First-principles data

## a single Ag adatom on Cu(110)
r2SCAN+rVV10 results
remark: this method missed its lab check on barriers
hopping barrier along the easiest diffusion direction: 0.281 eV
surface migration energy by the hopping mechanism, second easiest direction: 1.055 eV
adatom–surface atom exchange barrier, Eex: 0.437 eV